DFT results

Task: estimate the r2SCAN+rVV10 result for the etch step (*O)3SiF + HF(g) + HF(g) → (*O)2SiF2 + *OH + HF(g) (HF breaking the Si-O back bond, with a second HF as the proton's relay) on α-cristobalite SiO2(101) with 4.9 NH2 per nm² (1.63 nm² cell) (remark: the surface is metastable, as it has a lower form).
Answer: zero-point energy correction to the barrier relative to the adsorbed reactant 0.00 eV, ZPE(TS) − ZPE(separated reactants) 0.10 eV, zero-point energy correction to the co-adsorption energy of the two reactant molecules 0.10 eV and ZPE contribution to the overall reaction energy (reactants and products both separated) 0.10 eV